First-principles data

a-InGaZnO₄, Zn atom (bonded to 4 O at 1.91 to 2.17 Å), quenched structure 4, no defects by LAK on r²SCAN geometries (remark: such values missed their lab check; a learned potential made the glass; the sign means little, as η is near 1) => quadrupole coupling C_Q of ⁶⁷Zn -19.4 MHz